Computed values

Crystal; Symmetry; System; Functional; Result
NiAl; Pm-3m; under a constant hydrostatic tension of 2 GPa, in tension along [100], other stresses relaxed, stress and strain counted from the hydrostatic state; r2SCAN; "d(Ni–Ni) (most elongated Ni–Ni bond, tensile strain ε = 27.5%) 3.661 angstrom; d(Ni–Ni) (most elongated Ni–Ni bond, tensile strain ε = 30%) 3.733 angstrom; d(Ni–Ni) (most elongated Ni–Ni bond, tensile strain ε = 32.5%) 3.805 angstrom; d(Ni–Ni) (most elongated Ni–Ni bond, tensile strain ε = 35%) 3.876 angstrom; d(Ni–Ni) (most elongated Ni–Ni bond, tensile strain ε = 37.5%) 3.948 angstrom"
nickel; Fm-3m; tensile loading in the [100] direction, uniaxial stress state; PBEsol; d(Ni–Ni) (most elongated Ni–Ni bond, tensile strain ε = 12.5%) 2.570 angstrom